DFT results

* nickel gold germanide Ni2AuGe4 (R-3m): r2SCAN plasma frequency ω_p 5.73 eV, Fermi velocity v_F (rms) 7.83 ×10⁵ m/s, product of resistivity and mean free path 12.5 ×10⁻¹⁶ Ω m², minimum unscreened plasma frequency 4.11 eV, largest principal plasma frequency 6.38 eV, ρ × λ (best axis) 10.3 ×10⁻¹⁶ Ω m²
* strontium disulfide (Immm): r2SCAN+rVV10 average Sr Bader charge 1.56 e, average S Bader charge -0.78 e
* LiMgAuSn intermetallic (F-43m): r2SCAN unscreened Drude plasma energy 3.89 eV, ħω of the lowest plasmon 12.98 eV, solar-weighted absorptance of an optically thick sample 45 %, fraction of daylight transmitted by a 10-nm-thick film 15 %, average interband dielectric loss factor ε″ over the 800–2500 nm band 20
* barium gold nitride Ba6AuN (P-31m): r2SCAN+rVV10 average Ba Bader charge 0.61 e, average Au Bader charge -1.76 e, average N Bader charge -1.87 e